First-principles data

Experimentally, unstrained Fe3Pt (Cu3Au type, Pm-3m) has an ordered moment of 2.7 μB (for Fe, 4.2 K, atomically ordered). We ran r2SCAN+SOC on L12 Fe3Pt [Pm-3m] (+1% biaxial strain in the (111) plane) and found that its DOS near EF (about ±0.2 eV) is 0.752 states/eV per atom, its maximum site-projected spin moment is 3.041 μ_B and its max. abs. orbital moment on a single atom is 0.083 μ_B.
We ran DFT (PBEsol) on TaSn [F-43m] and found that its DOS near EF (about ±0.2 eV) is 1.122 states/eV per atom and its average vF is 2.939 10⁵ m/s.
When BaZnSi [P63/mmc] ((10-10) in-plane biaxial strain of +2.4%) is calculated with r2SCAN meta-GGA, the DOS near EF (about ±0.2 eV) is 0.262 states/eV per atom, the elastic strain energy is 9.261 meV/atom and the average in-plane stress (tensile positive) is 2.313 GPa.
We ran DFT-LDA on Ta2MnNi [P4/mmm] and found that its DOS near EF (about ±0.2 eV) is 0.927 states/eV per atom and its average vF is 3.252 10⁵ m/s.
We ran r2SCAN meta-GGA on Ti2InN [R3m] (-3% biaxial strain in the (11-20) plane) and found that its DOS near EF (about ±0.2 eV) is 0.528 states/eV per atom, its average vF is 2.997 10⁵ m/s, its elastic strain energy is 27.66 meV/atom and its average in-plane stress (tensile positive) is -10.46 GPa.
When In [Pm-3n] is calculated with SCAN, the DOS near EF (about ±0.2 eV) is 0.505 states/eV per atom.
When Ti2ZnN [P63/mmc] ((0001)-plane biaxial strain: +2%, cell clamped out of plane) is calculated with vdW-DF-cx, the DOS near EF (about ±0.2 eV) is 0.501 states/eV per atom.
When titanium(III) phosphide [Fm-3m] is calculated with LDA+SOC, the DOS near EF (about ±0.2 eV) is 0.667 states/eV per atom and the average vF is 5.011 10⁵ m/s.
We ran r2SCAN+rVV10 on Pd4In [Imma] (on the lattice of Au4In) and found that its DOS near EF (about ±0.2 eV) is 0.844 states/eV per atom.
We ran DFT (PBEsol) on Nb3Ru4In [R-3m] (-0.75% biaxial strain in the (0001) plane) and found that its DOS near EF (about ±0.2 eV) is 0.991 states/eV per atom, its elastic strain energy is 1.913 meV/atom and its average in-plane stress (tensile positive) is -2.803 GPa.
We ran r2SCAN meta-GGA on Ti4Mn3Pd [P4/mmm] (+1.6% uniaxial strain along [110], other dimensions held) (remark: doubtful) and found that its DOS near EF (about ±0.2 eV) is 0.764 states/eV per atom, its spin polarization near the Fermi level is -53.14 %, its maximum site-projected spin moment is 2.690 μ_B, its elastic strain energy is 2.430 meV/atom and its σ (uniaxial, tension positive) is 3.160 GPa.
We ran r2SCAN meta-GGA on Ga4AsBi3 [R3m] and found that its DOS near EF (about ±0.2 eV) is 0.077 states/eV per atom.
When TaW8 [I4/mmm] is calculated with DFT (PBEsol), the DOS near EF (about ±0.2 eV) is 0.412 states/eV per atom.
We ran BEEF-vdW on PbHgS2 [P4/mmm] and found that its DOS near EF (about ±0.2 eV) is 0.322 states/eV per atom.
We ran DFT-LDA on Sn6SiGe3 [Imm2] (under 2 GPa pressure) and found that its DOS near EF (about ±0.2 eV) is 0.104 states/eV per atom.
When Lu2CuO4 [I4/mmm] is calculated with PBEsol+SOC, the DOS near EF (about ±0.2 eV) is 0.097 states/eV per atom.
When AuCuZn2 [Pmmn] ((001) in-plane biaxial strain of -0.8%) is calculated with DFT (PBEsol), the DOS near EF (about ±0.2 eV) is 0.293 states/eV per atom, the elastic strain energy is 0.609 meV/atom and the average in-plane stress (tensile positive) is -0.494 GPa.
We ran r2SCAN+rVV10 on Hf2VS6 [R-3] (at 2 GPa) (remark: doubtful) and found that its DOS near EF (about ±0.2 eV) is 0.357 states/eV per atom.
When MgGe2 [P42/mnm] is calculated with r2SCAN+rVV10, the DOS near EF (about ±0.2 eV) is 0.411 states/eV per atom.
We ran LDA+SOC on LaIrCoO6 [P312] and found that its DOS near EF (about ±0.2 eV) is 0.714 states/eV per atom, its maximum site-projected spin moment is 0.360 μ_B and its max. abs. orbital moment on a single atom is 0.076 μ_B.
We ran AM05 on TaTi5C4 [P3m1] and found that its DOS near EF (about ±0.2 eV) is 0.552 states/eV per atom, its spin polarization near the Fermi level is 8.99 % and its maximum site-projected spin moment is 0.134 μ_B.
When In3S4 [C2/m] is calculated with DFT (PBEsol), the DOS near EF (about ±0.2 eV) is 0.176 states/eV per atom.
When CuAl2-type dichromium boride ((001) in-plane biaxial strain of +1%) is calculated with HSE06 hybrid DFT, the DOS near EF (about ±0.2 eV) is 0.374 states/eV per atom, the elastic strain energy is 3.348 meV/atom and the average in-plane stress (tensile positive) is 5.919 GPa.
We ran DFT (PBEsol) on Sc2TiCu [P4/mmm] (-1.5% axial strain along [001] at fixed cross-section) and found that its DOS near EF (about ±0.2 eV) is 1.097 states/eV per atom, its average vF is 2.539 10⁵ m/s, its elastic strain energy is 1.519 meV/atom and its σ (uniaxial, tension positive) is -1.752 GPa.
As measured, Fe3Ga (Fm-3m) has an ordered moment of 1.5 μB (for Fe, 298 K, site A). We ran HISS on L12 Fe3Ga [Pm-3m] (remark: doubtful: the cells may be in different spin or electronic states, so their differences needn't come from the stated change) and found that its DOS near EF (about ±0.2 eV) is 0.331 states/eV per atom, its spin polarization near the Fermi level is -32.67 % and its maximum site-projected spin moment is 2.879 μ_B.
We ran r2SCAN meta-GGA on Co2Sn3 [R-3c] and found that its DOS near EF (about ±0.2 eV) is 0.829 states/eV per atom and its E − E(P63/mmc) is 39.33 meV/atom.
When Ca2Ni6SnC [R-3m] ((0001)-plane biaxial strain: +2.4%, cell clamped out of plane) is calculated with DFT (PBEsol) (remark: doubtful: the average over energy may be far from the value at the Fermi level itself, and can even change the other way), the DOS near EF (about ±0.2 eV) is 0.564 states/eV per atom.
We ran HSE06 hybrid DFT on Zr4BN3 [Pm-3m] (under 6 GPa pressure) and found that its DOS near EF (about ±0.2 eV) is 0.267 states/eV per atom.
We ran DFT (PBEsol) on WO3 [P6/mmm] (on the lattice of UO3) and found that its DOS near EF (about ±0.2 eV) is 0.146 states/eV per atom.
We ran r2SCAN meta-GGA on Y3Ir [Cmcm] (under 8 GPa pressure) and found that its DOS near EF (about ±0.2 eV) is 0.893 states/eV per atom.
When Sn2TiTe6 [C2/m] is calculated with rev-vdW-DF2, the DOS near EF (about ±0.2 eV) is 0.634 states/eV per atom.
We ran TASK on SrIr2Si2 [I4/mmm] (-1.5% uniaxial strain along [100]) and found that its DOS near EF (about ±0.2 eV) is 0.223 states/eV per atom.